First-principles data

Within r2SCAN+rVV10, a freestanding HfO2 membrane with (101) faces and 8 cation layers, derived from the polar oIII polymorph (Pca2_1) (polar axis [001], clean surfaces, cell relaxed in plane, unrelaxed areas, surfaces named by the polarization before relaxation) (remark: not checked against measurements; the film left that phase as it relaxed, and what it became depends on the search) is found to have an average bond length in cation layer 1 from the positive polar surface of 2.064 angstrom, an average bond length in cation layer 2 from the positive polar surface of 2.121 angstrom, an average bond length in cation layer 3 from the positive polar surface of 2.128 angstrom, an average bond length in cation layer 4 from the positive polar surface of 2.124 angstrom, an average bond length in cation layer 5 from the positive polar surface of 2.124 angstrom and an average bond length in cation layer 6 from the positive polar surface of 2.128 angstrom.

Within r2SCAN+rVV10, an unsupported 6-cation-layer Hf0.5Zr0.5O2 (110) slab cleaved from the tetragonal P42/nmc phase (cations ordered in alternating Hf and Zr planes, 1 NH3 added to each face of the 26 Å² surface cell, Miller indices for a 3.6 × 3.6 × 5.2 Å cell) (remark: not checked against measurements; it may have no barrier to the lower form; only metastable) is found to have a bond length averaged over cation layer 1 as counted from each of the two surfaces of 2.129 angstrom, a bond length averaged over cation layer 2 as counted from each of the two surfaces of 2.162 angstrom and a bond length averaged over cation layer 3 as counted from each of the two surfaces of 2.135 angstrom.

an isolated slab with 5 metal-atom layers built from bulk P21/c ZrO2 in the (111) orientation (biaxially strained by -3%, no adsorbates) was studied in r2SCAN+rVV10 (remark: not checked against measurements), where its bond length averaged over cation layer 1 as counted from each of the two surfaces equals 2.098 angstrom, its bond length averaged over cation layer 2 as counted from each of the two surfaces equals 2.117 angstrom and its bond length averaged over cation layer 3 as counted from each of the two surfaces equals 2.120 angstrom.